Computed values

When La2PdAu in P2_1/m, no. 11 is calculated with r2SCAN (remark: metallic, and in good metals electrons carry most of the heat), the bulk over shear modulus is 5.76, the longitudinal sound speed is 3.08 km/s, the transverse sound speed is 1.16 km/s, the mean sound speed is 1.31 km/s, the Debye temperature is 131 K and the minimum lattice thermal conductivity is 0.34 W/(m K).
We ran r²SCAN+U+rVV10 on Rb2FeBr4 in P-1 and found that its energy above hull is 11 meV/atom and its density is 3.75 g/cm³.